Simulation summary

tetragonal CaEu3Cl4F4 in No. 99 by r2SCAN (remark: the magnetic order is undecided) => magnetic moment 1.8 μB per atom
NaHg4F5 in I4/mmm by r2SCAN => E_form -1.6 eV/atom
cubic V3AuN in No. 221, double counting: fixed, kelvin: 600 by PBEsol+DMFT at 600 K with a fixed double counting, paramagnetic => calculated paramagnetic-phase band gap from dynamical mean-field theory 0.0 eV, DMFT mass enhancement 1.5, linear specific-heat coefficient γ (DMFT, per f.u.) 23.8 mJ/(mol K²), maximum persistent local magnetic moment along one axis in the paramagnetic state (DMFT) 0.5 Bohr magnetons, highest DMFT-calculated instantaneous local moment along the quantization axis 1.91 Bohr magnetons
monoclinic GdYZr3N5 in No. 8 by r2SCAN => shear modulus 154 GPa, modulus of elasticity in tension 374 GPa